Simulation summary

| formula | space group | theory | conduction-band effective mass [mₑ] |
|---|---|---|---|
| K2AgAuTe2 | C2/m | EV93 | 0.42 |